Computed values

compound & case & theory & remark & adsorption energy, defined as E(adsorbate/surface) − E(surface) − E(free adsorbate) [eV] \\
\hline
CO$_2$ precursor or reactant on a dried a-SiO$_2$ film surface with strained, exposed Si and 1.4 free OH/nm² & intact molecule, surface coverage 0.69 nm^-2 & RPBE-D3//r2SCAN+rVV10 & the same calculation in r2SCAN+rVV10 missed its lab check; one small patch, and a learned potential made the glass; the surface is metastable, as it has a lower form; at best metastable, as a reacted form is lower in r2SCAN+rVV10 & -0.27 \\